Calculated properties

DFT (PBE) predicts that the (112̄0) γ-MoC surface [P6̄m2] (5.8 Å slab) has a mean nearest-neighbour (NN) spacing of 2.091 Å, a separation of the film's two opposite outermost atomic planes of 4.155 Å and a shortest interatomic contact of 2.028 Å. DFT (PBE) predicts that the (001) orthorhombic Ta₂NbGe₆ surface [C222] (20.5 Å slab) has a mean nearest-neighbour (NN) spacing of 2.640 Å, a separation of the film's two opposite outermost atomic planes of 18.63 Å and a shortest interatomic contact of 2.566 Å. DFT (PBE) gives a (112̄0)-oriented film of VB₂ (~8 Å thick, outermost V replaced by Ta) a mean nearest-neighbour (NN) spacing of 1.897 Å, a thickness between the outermost atoms of 6.073 Å and a nearest-neighbor distance between a substituted site and the rest of the film of 2.317 Å. DFT (PBEsol) gives the (10-10) surface of 2H-LiNbS2 [P63/mmc] (8.7 Å film) a mean nearest-neighbour (NN) spacing of 2.450 Å, a separation of the film's two opposite outermost atomic planes of 7.723 Å and a shortest interatomic contact of 2.411 Å. DFT (PBE) gives the (112̄0) rhombohedral HfSiC₂ surface [R3m] (8.3 Å slab) a mean nearest-neighbour (NN) spacing of 1.942 Å, a separation of the film's two opposite outermost atomic planes of 6.967 Å and a shortest interatomic contact of 1.820 Å. DFT (PBEsol) predicts that the (0001) rhombohedral In₂O₃ surface (19.3 Å slab) has a mean nearest-neighbour (NN) spacing of 2.099 Å, a separation of the film's two opposite outermost atomic planes of 17.14 Å and a shortest interatomic contact of 1.985 Å. DFT (PBEsol) gives the (101̄0) trigonal GaAl₅N₆ surface [P31m] (4.7 Å slab) a mean nearest-neighbour (NN) spacing of 1.830 Å, a separation of the film's two opposite outermost atomic planes of 3.233 Å and a shortest interatomic contact of 1.795 Å. DFT (PBE) gives the (112̄0) rhombohedral Sc₃AlN₄ surface [R3̄m] (7.8 Å slab) a mean nearest-neighbour (NN) spacing of 2.081 Å, a separation of the film's two opposite outermost atomic planes of 6.259 Å and a shortest interatomic contact of 1.941 Å. DFT (PBEsol) predicts that a (110) film of InN (about 8 Å thick, with Ti for the outermost In) has a mean nearest-neighbour (NN) spacing of 2.112 Å, a thickness between the outermost atoms of 6.521 Å and a nearest-neighbor distance between a substituted site and the rest of the film of 1.931 Å. PBE+D3(BJ) predicts that a sheet of InTe [P63/mmc] (3 layers) has a mean nearest-neighbour (NN) spacing of 2.825 Å, a thickness between the outermost atoms of 23.14 Å and a mean layer spacing of 8.771 Å. DFT (PBEsol) predicts that the (110) orthorhombic Be₃ZnO₄ surface [Amm2] (6.4 Å slab) has a mean nearest-neighbour (NN) spacing of 1.605 Å, a separation of the film's two opposite outermost atomic planes of 5.670 Å and a shortest interatomic contact of 1.512 Å. DFT-LDA predicts that a (110)-oriented film of InSb (~14 Å thick, outermost Sb replaced by N) has a mean nearest-neighbour (NN) spacing of 2.492 Å, a thickness between the outermost atoms of 9.752 Å and a nearest-neighbor distance between a substituted site and the rest of the film of 2.109 Å. rVV10 gives a nanosheet of monoclinic VNi₃Te₈ [C2/m] (1 monolayer) a mean nearest-neighbour (NN) spacing of 2.620 Å, a thickness between the outermost atoms of 3.296 Å, a length of lattice vector a of 3.769 Å and a b lattice parameter of 12.97 Å. rev-vdW-DF2 predicts that a nanosheet of monoclinic Ge₂SSe [P2₁/m] (2 monolayers) has a mean nearest-neighbour (NN) spacing of 2.478 Å, a thickness between the outermost atoms of 7.754 Å and a mean layer spacing of 5.211 Å. DFT (PBE) gives the (112̄0) trigonal Sc₂InAlN₄ surface [P3m1] (8.7 Å slab) a mean nearest-neighbour (NN) spacing of 1.994 Å, a separation of the film's two opposite outermost atomic planes of 7.227 Å and a shortest interatomic contact of 1.808 Å. DFT (PBE) gives the (112̄0) hexagonal HfAuGa surface [P6̄m2] (8.9 Å slab) a mean nearest-neighbour (NN) spacing of 2.732 Å, a separation of the film's two opposite outermost atomic planes of 7.230 Å and a shortest interatomic contact of 2.525 Å.